DFT results

V2N (P-31m, #162), Si_i diffusion by RPBE on r2SCAN geometries (remark: not checked against measurements) => in-plane migration barrier, (001) plane 2.01 eV, 3D migration barrier 2.52 eV, highest saddle-point energy along the Si diffusion path relative to bulk Si 5.94 eV